{"compound": "CsCl-type InPd", "system": "-1.5% [001] uniaxial strain", "method": "r²SCAN", "cell volume per atom [Å3/atom]": 17.5}
{"compound": "ordered In0.5Ga0.5S0.5Se0.5", "space_group": "#187", "system": "-3% [1-100] uniaxial strain", "method": "PBE+D3(BJ)", "lowest optical phonon frequency at Γ (imaginary shown as negative) [cm-1]": 17.60}
{"compound": "ordered Ba0.5Ca0.5TiO3", "space_group": "#123", "method": "GGA-PBEsol", "remark": "doubtful", "hole eff. mass (directional harmonic avg.) [m0]": 1.128}
{"compound": "ordered SiAs0.5P0.5", "system": "ultrathin sheet, both in-plane lattice constants changed by +4%", "method": "GGA-PBE", "remark": "doubtful", "ionization energy [eV]": 5.64}
{"compound": "In2Ge2O5", "space_group": "#164", "method": "rVV10", "electron band mass [m0]": 0.16}
{"compound": "In2Ga3AlN6", "space_group": "P3m1", "method": "GFN1-xTB (tight binding)", "C44 [GPa]": 31.50, "ν_VRH": 0.309, "hardness (Vickers, empirical estimate) [GPa]": 6.028, "aggregate compressional wave velocity VP [km/s]": 5.187, "transverse acoustic velocity vT in polycrystalline form [km/s]": 2.728, "Debye temperature derived from elastic moduli [K]": 375.2}
{"compound": "PdO2 (palladium(IV) oxide)", "space_group": "#136", "method": "MACE-MPA-0 (machine-learned potential)", "formation enthalpy [eV per atom]": -0.43}
{"compound": "PbGe3Si2N8", "space_group": "#6", "method": "GGA-PBE", "minimum first-shell coordination distance d_min of Pb [Å]": 2.089, "maximum distance from Pb to its first-shell neighbors [Å]": 2.174}
{"compound": "BiSc2O4Cl", "space_group": "#123", "method": "HSE", "theoretical minimum vertical band gap [eV]": 3.650}
{"compound": "ordered GaP0.5As0.5", "space_group": "#216", "method": "r2SCAN+D3(BJ)", "remark": "doubtful: it includes the strain energy of another functional's geometry", "configurational energy (P-4m2 ordering taken as zero) [meV/atom]": 1.496}
{"compound": "CoFe2MnB2", "space_group": "#8", "system": "biaxially strained by -1.6% in the (001) plane", "method": "GGA-PBE", "cell volume per atom [Å3/atom]": 8.7}
{"compound": "ordered AlP0.5As0.5", "space_group": "#160", "system": "biaxially strained by -2% in the (0001) plane", "method": "GGA-PBE", "length of lattice vector a [Å]": 3.893, "lattice parameter c [Å]": 39.33, "density ρ [g/cc]": 3.085, "mean NN distance [Å]": 2.398, "minimum first-shell coordination distance d_min of P [Å]": 2.382, "maximum distance from P to its first-shell neighbors [Å]": 2.385}